Calculated properties

According to r²SCAN, Rh6In2Sn3B2 (P-62m) has an interband ε2 at 0.5 eV of 37, an interband ε2 at 0.75 eV of 33, an interband ε2 at 1 eV of 44, an interband ε2 at 1.25 eV of 30, an interband ε2 at 1.5 eV of 23 and an interband ε2 at 2 eV of 17.
According to r²SCAN, Ag1 Al2 Y3 (P4/mmm) has an interband ε2 at 0.5 eV of 30, an interband ε2 at 0.75 eV of 24, an interband ε2 at 1 eV of 26, an interband ε2 at 1.25 eV of 27, an interband ε2 at 1.5 eV of 28 and an interband ε2 at 2 eV of 25.
At the r²SCAN level, Cu1 In3 (P21/m) shows an interband ε2 at 0.5 eV of 75, an interband ε2 at 0.75 eV of 72, an interband ε2 at 1 eV of 79, an interband ε2 at 1.25 eV of 62, an interband ε2 at 1.5 eV of 47 and an interband ε2 at 2 eV of 24.
According to r²SCAN, Fe2TiSb (Fm-3m) has an interband ε2 at 0.5 eV of 25, an interband ε2 at 0.75 eV of 24, an interband ε2 at 1 eV of 22, an interband ε2 at 1.25 eV of 20, an interband ε2 at 1.5 eV of 19 and an interband ε2 at 2 eV of 19.
According to r2SCAN+rVV10, Pd1 Sr1 Te3 Zr1 (P21/m) has an interband ε2 at 0.5 eV of 1.9, an interband ε2 at 0.75 eV of 2.1, an interband ε2 at 1 eV of 3.6, an interband ε2 at 1.25 eV of 5.8, an interband ε2 at 1.5 eV of 5.7 and an interband ε2 at 2 eV of 11.
At the r²SCAN level, Pd3 Pt1 Sc1 (C2/m) shows an interband ε2 at 3 eV of 16 and an interband ε2 at 5 eV of 7.5.
According to r²SCAN, Hf2 Ni2 P3 (C2/m) has an interband ε2 at 0.5 eV of 55, an interband ε2 at 0.75 eV of 43, an interband ε2 at 1 eV of 33, an interband ε2 at 1.25 eV of 29, an interband ε2 at 1.5 eV of 24 and an interband ε2 at 2 eV of 16.
According to r²SCAN, Ga1 Pt2 Sr2 (Immm) has an interband ε2 at 0.5 eV of 64, an interband ε2 at 0.75 eV of 40, an interband ε2 at 1 eV of 23, an interband ε2 at 1.25 eV of 17, an interband ε2 at 1.5 eV of 14 and an interband ε2 at 2 eV of 8.6.
According to r²SCAN, LaAuAsF (P4/nmm) has an interband ε2 at 3 eV of 17 and an interband ε2 at 5 eV of 5.6.
According to r²SCAN, Pd3 Pt2 Zn3 (Immm) has an interband ε2 at 0.5 eV of 71, an interband ε2 at 0.75 eV of 46, an interband ε2 at 1 eV of 27, an interband ε2 at 1.25 eV of 22, an interband ε2 at 1.5 eV of 22 and an interband ε2 at 2 eV of 22.
According to r²SCAN, Cu1 Rh5 Sc4 (P4/mmm) has an interband ε2 at 3 eV of 11 and an interband ε2 at 5 eV of 12.
According to r²SCAN, CaPt2Al2 (I4/mmm) has an interband ε2 at 0.5 eV of 65, an interband ε2 at 0.75 eV of 38, an interband ε2 at 1 eV of 33, an interband ε2 at 1.25 eV of 28, an interband ε2 at 1.5 eV of 24 and an interband ε2 at 2 eV of 12.
At the r²SCAN level, P4 Pd1 Sr3 (Immm) shows an interband ε2 at 0.5 eV of 7.1, an interband ε2 at 0.75 eV of 3.5, an interband ε2 at 1 eV of 3.2, an interband ε2 at 1.25 eV of 8.0, an interband ε2 at 1.5 eV of 16 and an interband ε2 at 2 eV of 4.0.
At the r²SCAN level, Ge1 S1 Se2 Y4 (P2/m) shows an interband ε2 at 0.5 eV of 16, an interband ε2 at 0.75 eV of 11, an interband ε2 at 1 eV of 5.0, an interband ε2 at 1.25 eV of 4.3, an interband ε2 at 1.5 eV of 3.5 and an interband ε2 at 2 eV of 5.3.
At the r²SCAN level, Au1 Hf3 In2 (P4/mmm) shows an interband ε2 at 0.5 eV of 50, an interband ε2 at 0.75 eV of 54, an interband ε2 at 1 eV of 39, an interband ε2 at 1.25 eV of 29, an interband ε2 at 1.5 eV of 21 and an interband ε2 at 2 eV of 13.
According to r²SCAN, Zr5Nb (P-62m) has an interband ε2 at 3 eV of 17 and an interband ε2 at 5 eV of 9.2.
According to r²SCAN, Ca1 Pd2 Sn4 Sr1 (Amm2) has an interband ε2 at 0.5 eV of 36, an interband ε2 at 0.75 eV of 29, an interband ε2 at 1 eV of 16, an interband ε2 at 1.25 eV of 15, an interband ε2 at 1.5 eV of 15 and an interband ε2 at 2 eV of 16.
According to r²SCAN, Cu5 Ga1 (C2/m) has an interband ε2 at 3 eV of 9.9 and an interband ε2 at 5 eV of 6.7.
At the r²SCAN level, Al9 Cu2 Y3 (Immm) shows an interband ε2 at 3 eV of 21 and an interband ε2 at 5 eV of 7.0.
At the r²SCAN level, Ge1 Pd2 Sn1 (P21/m) shows an interband ε2 at 0.5 eV of 52, an interband ε2 at 0.75 eV of 35, an interband ε2 at 1 eV of 31, an interband ε2 at 1.25 eV of 28, an interband ε2 at 1.5 eV of 26 and an interband ε2 at 2 eV of 22.
According to r²SCAN, Al1 Ir2 Mg2 Ni1 Zr3 (Amm2) has an interband ε2 at 3 eV of 13 and an interband ε2 at 5 eV of 7.8.
At the r²SCAN level, MgMnP (P4/nmm) shows an interband ε2 at 0.5 eV of 19, an interband ε2 at 0.75 eV of 12, an interband ε2 at 1 eV of 12, an interband ε2 at 1.25 eV of 12, an interband ε2 at 1.5 eV of 14 and an interband ε2 at 2 eV of 15.
According to r²SCAN, Ba1 Ge1 Pd1 Si2 (I4mm) has an interband ε2 at 0.5 eV of 71, an interband ε2 at 0.75 eV of 36, an interband ε2 at 1 eV of 37, an interband ε2 at 1.25 eV of 18, an interband ε2 at 1.5 eV of 12 and an interband ε2 at 2 eV of 13.
At the r²SCAN level, Sb3 Si1 Ti2 (P-4m2) shows an interband ε2 at 3 eV of 23 and an interband ε2 at 5 eV of 14.
At the r²SCAN level, CsCl-type LuHg shows an interband ε2 at 3 eV of 13 and an interband ε2 at 5 eV of 3.9.
According to r²SCAN, Y2Rh6SiB (Fm-3m) has an interband ε2 at 3 eV of 12 and an interband ε2 at 5 eV of 6.6.
At the r²SCAN level, cubic Tl2O3 shows an interband ε2 at 0.5 eV of 1.6, an interband ε2 at 0.75 eV of 1.2, an interband ε2 at 1 eV of 1.2, an interband ε2 at 1.25 eV of 2.7, an interband ε2 at 1.5 eV of 2.9 and an interband ε2 at 2 eV of 3.0.
At the r²SCAN level, LaRuSi (P4/nmm) shows an interband ε2 at 0.5 eV of 19, an interband ε2 at 0.75 eV of 18, an interband ε2 at 1 eV of 26, an interband ε2 at 1.25 eV of 17, an interband ε2 at 1.5 eV of 14 and an interband ε2 at 2 eV of 18.
According to r²SCAN, CaAlSn (Pnma) has an interband ε2 at 3 eV of 17 and an interband ε2 at 5 eV of 5.5.
According to r²SCAN, Ir2 Mg2 Si1 (C2/c) has an interband ε2 at 3 eV of 11 and an interband ε2 at 5 eV of 7.4.
At the r²SCAN level, Rh5Sn (C2/m) shows an interband ε2 at 3 eV of 14 and an interband ε2 at 5 eV of 6.0.
At the r²SCAN level, Ga2 Ir1 Sc1 (Cmcm) shows an interband ε2 at 3 eV of 13 and an interband ε2 at 5 eV of 8.9.